crystal & symmetry & system & theory & remark & result \\
\hline
metal-insulator-metal stack of monoclinic (010) HfO$_{2}$ with (001) TiN electrodes and an additional oxygen dose of 7.5 × 10¹⁴ atoms/cm² & - & Ti atom (bonded to 5 N at 2.06 to 2.14 Å and 1 O at 2.10 Å; bonded to the added O; 2.3 Å into the electrode from the electrode's outer plane) at interstitial O (0.3 Å into the electrode from the electrode's outer plane) in a stack & LAK ΔSCF on r2SCAN geometries & atoms' shifts narrowly missed their lab check; one small model of the interface; includes a wider rearrangement of the stack; atoms move off their sites & Ti 2p3/2 BE (vs. E$_{F}$, calibrated to one measured line) 455.39 eV; Ti 2p core-level shift (CLS) referenced to the mean binding energy within the electrode in the absence of the defect 0.36 eV \\
the gas-phase ligand exchange BBr3 + SiH2I2 → BBr2I + SiH2BrI & - & - & ωB97M-V//ωB97X-D3(BJ) & not checked against measurements & enthalpy change from reactants to products at 298 K 6.2 kJ/mol; Gibbs free energy change for the reaction at 100 °C and 1 bar 0.4 kJ/mol; Gibbs free energy change for the reaction at 200 °C and 1 bar -1.2 kJ/mol; Gibbs free energy change for the reaction at 300 °C and 1 bar -2.7 kJ/mol; Gibbs free energy change for the reaction at 400 °C and 1 bar -4.3 kJ/mol \\
reaction HI* → H* + I* on Ru(0001) precovered with 2.9 tmm per nm² & - & 1.02 nm² cell, tmm: trimethylenemethane & r2SCAN+rVV10//rev-vdW-DF2 & the same calculation in rev-vdW-DF2 missed its lab check on clean surfaces' barriers; any barrier to entering the layer is left out & transition-state energy relative to the gas-phase reactant -0.15 eV \\
CaCuSn & Imm2 & r2SCAN structure, axes a < c < b & HSE06 + Boltzmann transport with a constant relaxation time & the same calculation in r2SCAN missed its lab check on Hall coefficients for a constant mean free path; so anisotropic that a polycrystal's value can lie far from the mean & normal Hall coefficient at 295 K (low field along a, negative for n-type conduction) 6.64 ×10⁻¹⁰ m³/C; low-field ordinary Hall constant at 295 K for a field applied along the b direction (positive if hole-like) 12.9 ×10⁻¹⁰ m³/C; ordinary Hall resistivity per unit field ρ$_{H}$/B at 295 K for weak B along c (negative for electron-like conduction) 5.13 ×10⁻¹⁰ m³/C; low-field ordinary Hall constant at 295 K, averaged over field directions (positive if hole-like) 8.23 ×10⁻¹⁰ m³/C \\